{"compound": "carbon-doped oxide (SiCOH) with two CH3 for every three Si (amorphous Si27C18O45H54 model)", "system": "reaction Si-CH3 + HF → Si-F + CH4 of one molecule with one Si-CH3 bond, attack at the Si of one SiO3C1 unit, 1.83 Å bond taken as typical, leaving C attached to 3 H and 1 Si at 110°, 110° and 113° to this bond", "method": "r2SCAN+rVV10", "remark": "this method missed its lab check on reaction energies; the glass is a bond-switching model", "ΔrG at 25 °C and gas partial pressures of 1 bar each, with the by-product released as a gas [eV]": -1.52, "ΔrG at 400 °C and gas partial pressures of 1 bar each, with the by-product released as a gas [eV]": -1.50, "ΔrG at 900 °C and gas partial pressures of 1 bar each, with the by-product released as a gas [eV]": -1.43}
{"compound": "polar o-HfO2 with 3.12% of the cations replaced by Sr and 1.56% of the O sites left vacant as compensation", "system": "(111) film, +1% biaxial strain, one Hf31SrO63 SQS, lowest-barrier unconstrained switching path found, 32 f.u.", "method": "DFT (PBEsol)", "remark": "not checked against measurements", "polarisation switching barrier [meV per formula unit]": 47.3}
{"compound": "an adlayer of atomic P on Si-terminated Mo5Si3(110)", "system": "1.01 nm² cell", "method": "r2SCAN+rVV10//rev-vdW-DF2", "remark": "not checked against measurements", "E_form per adsorbate (mean, 1.0 nm⁻², reference states PH3(g), H2(g)) [eV]": -1.36, "E_form per adsorbate (mean, 4.0 nm⁻², reference states PH3(g), H2(g)) [eV]": -1.28, "E_form per adsorbate (mean, 6.0 nm⁻², reference states PH3(g), H2(g)) [eV]": -1.13, "E_form per adsorbate (mean, 8.0 nm⁻², reference states PH3(g), H2(g)) [eV]": -0.86, "E_form per adsorbate (mean, 11.9 nm⁻², reference states PH3(g), H2(g)) [eV]": -0.53, "E_form per adsorbate (mean, 13.9 nm⁻², reference states PH3(g), H2(g)) [eV]": -0.45}
{"compound": "transition state of the gas-phase oxidative addition Ru(tmm)(CO)2 + N2H4 → Ru(NH2)2(tmm)(CO)2", "system": "singlet path; tmm: trimethylenemethane", "method": "ωB97X-D3(BJ)", "remark": "spin-contaminated", "magnitude of ν_imag [cm-1]": 975, "total Hirshfeld charge of the reactant 1 fragment [e]": 0.07, "magnitude of the net spin population on the first reactant's atoms": 0.41}
{"compound": "dissociative electron capture by PS yielding P⁻ + S in the gas phase", "method": "ωB97M-V//ωB97X-D3(BJ)", "remark": "not checked against measurements", "thermochemical threshold Eth(0 K) [eV]": 3.83}
{"compound": "bare Co(0001)", "system": "reaction [C5H7O2]* + Hf(NMe2)4 → NMe2* + [C5H7O2]Hf(NMe2)3* (Hf(NMe2)4 = tetrakis(dimethylamido)hafnium) at a full inhibitor layer of acetylacetone (enol) (bound by Hacac → C5H7O2* + ½ H2; 2.7 per nm²), less one molecule per cell,, 1.47 nm² cell", "method": "optB88-vdW//r2SCAN+rVV10", "remark": "not checked against measurements", "reaction energy from the separated reactants to the adsorbed products [eV]": -1.02}
{"compound": "amorphous In-Ga-Zn-O (In:Ga:Zn = 2:3:1)", "system": "O atom (bonded to 2 In, 1 Ga and 1 Zn; 3.70 Å from the defect) at an O vacancy (charge 0; the missing O was bonded to 1 In, 1 Ga and 1 Zn; nearest metals Ga at 1.4 Å, Zn at 2.0 Å, In at 2.0 Å, In at 3.3 Å and Zn at 3.4 Å)", "method": "LAK on r2SCAN geometries", "remark": "such values missed their lab check; a learned potential made the glass", "nuclear quadrupole coupling constant C_Q of ¹⁷O [MHz]": -3.27}
{"compound": "gas-phase dissociative electron attachment e⁻ + PCl2(SMe) → PCl2⁻ + SMe", "method": "ωB97M-V//ωB97X-D3(BJ)", "remark": "not checked against measurements", "thermochemical threshold Eth(0 K) [eV]": 1.05}
{"compound": "bond-breaking step that turns adsorbed CH3NCHC into adsorbed CH2NCHC plus hydrogen adatom on Co/Si-terminated CoSi(100)", "method": "RPBE//rev-vdW-DF2", "intrinsic activation energy of the surface step, from the adsorbed reactant [eV]": 1.47}
{"compound": "GeNi2", "space_group": "P63/mmc, No. 194", "system": "r2SCAN-relaxed structure", "method": "r2SCAN + spin-orbit coupling + Boltzmann transport with a constant mean free path", "remark": "the same calculation in r2SCAN missed its lab check; the lattice has imaginary phonons at 295 K in one or more functionals", "initial slope dρ_H/dB of the ordinary Hall resistivity for B ∥ a at 295 K (negative if electron-like) [×10⁻¹⁰ m³/C]": 0.621, "ordinary Hall resistivity per unit field ρH/B at 295 K for weak B along c (negative for electron-like conduction) [×10⁻¹⁰ m³/C]": 0.881, "low-field ordinary Hall constant at 295 K, averaged over field directions (positive if hole-like) [×10⁻¹⁰ m³/C]": 0.707}
{"compound": "polar orthorhombic (Pca21) Hf0.5Zr0.5O2 with Nd on 12.5% of the cation sites and compensating vacancies on 3.12% of the O sites", "system": "stress-free, one quasi-random Hf14Zr14Nd4O62 cell, single domain, axis 1 the long one and 3 along the polarization as counted from fluorite", "method": "r2SCAN meta-GGA", "remark": "not checked against measurements", "piezoelectric strain constant d33 [pm/V]": -1.2, "piezoelectric strain constant d31 [pm/V]": -0.4, "piezoelectric strain constant d32 [pm/V]": -2.7, "piezoelectric strain constant d15 [pm/V]": 1.5, "piezoelectric strain constant d24 [pm/V]": 9.3, "thin-film piezoelectric coefficient d33,f along c, substrate-clamped [pm/V]": -2.25}
{"compound": "Rh", "space_group": "Fm-3m, No. 225", "system": "step running along the [011] direction on the (100) facet, non-reconstructed (7 -1 1) vicinal slab, 1 ML step height, 9.3 Å terrace width", "method": "DFT (PBEsol)", "remark": "such dipoles came out smaller than the few measured ones", "step-edge dipole p_step per unit cell along the step (positive if the work function drops) [D]": 0.102}
{"compound": "near-interface O vacancy with N incorporated in an amorphous Al2O3/bixbyite In2O3(001) stack", "system": "0.0 Å past interface 1 into the bixbyite In2O3", "method": "r2SCAN meta-GGA", "remark": "one site in one model; a metastable level in HSE06; includes a wider rearrangement of the stack; the same calculation in HSE06 missed its lab check", "+2/+1 thermodynamic transition level with respect to the VBM of bixbyite In2O3 [eV]": 1.05, "+1/0 thermodynamic transition level with respect to the VBM of bixbyite In2O3 [eV]": 0.31}
{"compound": "gas-phase reaction HfF3(OH) → HfF3 + OH", "method": "a collision-limit estimate on ωB97M(2)//PBE0-D3(BJ)", "remark": "not checked against measurements", "common logarithm of an upper bound on the high-pressure-limit rate constant in s⁻¹ at 200 °C": -43.8, "common logarithm of an upper bound on the high-pressure-limit rate constant in s⁻¹ at 300 °C": -33.2, "common logarithm of an upper bound on the high-pressure-limit rate constant in s⁻¹ at 400 °C": -25.8}
{"compound": "HfO2, orthorhombic Pbca, antipolar, V_O site fraction 1.56%, uncompensated", "system": "lattice-matched to the (111) plane of the polar phase at +2% biaxial strain, in its own lowest-energy orientation, Hf32O63 supercell", "method": "r2SCAN+rVV10", "remark": "not checked against measurements", "min(apc, bpc, cpc) [Å]": 5.046, "intermediate edge length of the pseudocubic cell [Å]": 5.076, "long-axis lattice parameter of the pseudocubic cell [Å]": 5.265}
{"compound": "Si dopant on the Zr site at the 180° (100) domain wall in orthorhombic Pca2_1 ZrO2", "system": "defect at (0, 0, 0) of the nonpolar prototype cell, charge state 0, one per 51 Å² of a wall that preserves the tetragonal pattern and polar-layer registry", "method": "PBEsol on r2SCAN+rVV10 geometries", "remark": "not checked against measurements; the defect partly reverses its neighbours; the two domains differ here, though by symmetry they shouldn't", "abs(E_domain 1 − E_domain 2) of the defect [eV]": 0.403}
{"compound": "pristine Cu(111)", "system": "reaction C6H9* + H2 → hexyne + H* at a full inhibitor layer of 3-hexyne (bound by hexyne → C6H9* + ½ H2; 2.7 per nm²), 1.48 nm² surface unit cell, gas-phase pressure of 10 Pa", "method": "transition-state theory on r2SCAN+rVV10", "remark": "this method missed its lab check on layers' densities and losses", "Arrhenius activation energy for product desorption into the gas phase at 250 °C [eV]": 1.70, "log10 of the pre-exponential of the product desorption step in s⁻¹ at 250 °C": 19.1, "250 °C desorption rate constant of the gaseous product, as log10(k/s⁻¹)": 2.7}
{"compound": "[VF4(H2O)2]2- (solvent: water)", "system": "quartet state, octahedral geometry", "method": "B3LYP-D4/C-PCM with 12 explicit outer waters", "mean V–F bond distance [Å]": 2.101, "mean V–O(H2O) bond length [Å]": 2.226, "number of H-bonds donated to outer-shell waters": 4, "hydrogen-bond number NHB (donor: outer waters, acceptor: solute)": 11}
{"compound": "isolated GeO2(001) slab of 5 cation planes built from the α-PbO2-like Pbcn phase", "system": "indexed with a = 4.3 Å, b = 5.3 Å, c = 4.8 Å, no adsorbates", "method": "r2SCAN+rVV10", "remark": "the same calculation in HSE06 missed its lab check; the k-mesh can miss a band edge", "average bulk-referenced IP of the two surfaces [eV]": 9.05}
{"compound": "substrate-free ZrO2 film with a thickness of 8 cation layers, cut parallel to the (101) plane of the polar Pca21 crystal", "system": "[001] polar axis, 1×2 in-plane cell, 1 OH⁻ per 74 Å² cell bound to the positive side, each balanced by one H⁺ bound to the negative side", "method": "r2SCAN+rVV10", "remark": "not checked against measurements", "interlayer relaxation between cation layers 1 and 2 relative to the bulk (numbered from the positive polar surface) [%]": -16.0, "interlayer relaxation between cation layers 2 and 3 relative to the bulk (numbered from the positive polar surface) [%]": 7.0, "interlayer relaxation between cation layers 3 and 4 relative to the bulk (numbered from the positive polar surface) [%]": -0.3, "interlayer relaxation between cation layers 4 and 5 relative to the bulk (numbered from the positive polar surface) [%]": 0.5, "interlayer relaxation between cation layers 5 and 6 relative to the bulk (numbered from the positive polar surface) [%]": -0.1, "interlayer relaxation between cation layers 6 and 7 relative to the bulk (numbered from the positive polar surface) [%]": 5.9}
{"compound": "AsGa", "space_group": "P63mc, No. 186", "system": "γ-line for a rigid shift of 1/3[2-1-10] on the (0001) plane, on the shuffle plane", "method": "PBEsol on r2SCAN geometries", "remark": "not checked against measurements", "unstable stacking fault energy γ_usf with in-plane relaxation also allowed [mJ/m²]": 1065}
{"compound": "5-layer stack of H-MoTe2 in AbA CaC AbA CaC AbA stacking", "system": "stacking listed bottom to top, anions in uppercase", "method": "r2SCAN+rVV10", "remark": "not checked against measurements", "VBM at Γ relative to the vacuum level above [eV]": -5.013, "proportion of the valence-band-edge state localised in layer 1 from the bottom [%]": 4, "proportion of the valence-band-edge state localised in layer 2 from the bottom [%]": 24, "proportion of the valence-band-edge state localised in layer 3 from the bottom [%]": 42, "proportion of the valence-band-edge state localised in layer 4 from the bottom [%]": 24, "proportion of the valence-band-edge state localised in layer 5 from the bottom [%]": 4}
{"compound": "bare Ru(0001) versus methylated amorphous SiO2 (a model of SiOCH), with 2.8 Si-CH3 and 1.4 OH per nm²", "system": "initial uptake of bis(ethylcyclopentadienyl)ruthenium after the inhibitor acetylacetone (enol) (100 Pa; a layer with a one-molecule gap in each cell wherever it stays), precursor partial pressure 10 Pa", "method": "transition-state theory on r2SCAN+rVV10 (no better than guessing on published processes)", "remark": "this method missed its lab check on sticking probabilities; first steps on ideal surfaces, not a film's selectivity; one patch of a glass that a learned potential made; the slab may have a lower form; this approach missed its lab check on selectivity; uptake on Ru(0001) may be too high; uptake on SiOCH may be too high", "log10 of the uptake rate ratio of Ru(0001) to SiOCH at 250 °C": 18.6, "log10 of the uptake rate ratio of Ru(0001) to SiOCH at 350 °C": 15.2}
{"compound": "aqueous reaction in which a water molecule, assisted by HF, cleaves the Si-Cl bond of Si(OH)3-Cl", "system": "explicit solvation by 3 further H2O, 1 mol dm⁻³ etchant, associative mechanism as an alternative to the lowest route found", "method": "LC-ωPBE-D3(BJ)/SMD//B3LYP-D4", "remark": "this method missed its lab check", "maximum Gibbs energy rise from the reactants or any minimum to a later transition state at 25 °C [kJ mol⁻¹]": 55.3}